Calculated properties

Q: What does r2SCAN give for the (010) facet of β-NaFeO2-type LiGaS2?
A: The ionization energy is 6.62 eV.